{"formula": "S2 Te5 Zn7", "sg": "R3m", "xc": "DFT-PBEsol", "formation energy [eV/atom]": -0.46}